DFT results

| formula | case | functional | remark | result |
|---|---|---|---|---|
| O vacancy in the vicinity of the a-InGaZn4O7/a-Al2O3 interface | 1.3 Å into the amorphous Al2O3 from interface 2, at a site bonded to 2 Al + 1 In | r2SCAN | one site in one model; one charge is only metastable; includes a wider rearrangement of the stack; a lower structure may be missing; the same calculation in HSE06 missed its lab check | (+2/0) charge transition level above the a-InGaZn4O7 VBM 2.49 eV |
| oxygen interstitial close to the amorphous HfO2/amorphous InGaZn4O7 interface | 0.5 Å into the amorphous InGaZn4O7 from interface 1, bonded to 1 Ga + 1 Hf + 1 O at charge 0, bonded to 1 Ga + 1 Hf + 2 Zn at charge -2 | TASK | one site in one model; the glass itself may hold the carrier; the same calculation in HSE06 missed its lab check | (0/-2) charge transition level above the a-InGaZn4O7 VBM 0.91 eV |